Calculated properties

| compound | case | method | remark | areal density of contacts from the film's O to the electrode's Rh [per nm²] | shortest length of contacts from the film's O to the electrode's Rh [Å] | mean length of contacts from the film's O to the electrode's Rh [Å] | areal density of contacts from the film's Nb to the electrode's Rh [per nm²] | shortest length of contacts from the film's Nb to the electrode's Rh [Å] | mean length of contacts from the film's Nb to the electrode's Rh [Å] |
|---|---|---|---|---|---|---|---|---|---|
| short-circuited Rh(001)/KNbO3(001)/Rh(001) capacitor with a tetragonal P4mm film | 16 cation planes thick, ending in NbO2 below and KO above, fcc Rh strained to fit the film, abrupt single-domain model, polarized toward the top interface, at the interface that the polarization points away from | r2SCAN+rVV10 | not checked against measurements | 12.7 | 2.07 | 2.08 | 25.4 | 2.91 | 2.91 |